Task: estimate the r2SCAN+rVV10 result for oxygen-deficient B-doped rutile TiO2 (2 Ti-site B and 1 O vacancy in 8 f.u.) (lowest-energy configuration found, relaxed to zero stress, space group P1, parent rutile axes with a ≤ b) (remark: this method missed its lab check; the rutile cell is probably only metastable; the cell is polar, so this may be a frozen ferroelectric's response; undoped rutile TiO2 comes out much too soft).
Answer: soft-mode share of the ionic permittivity along c 0.18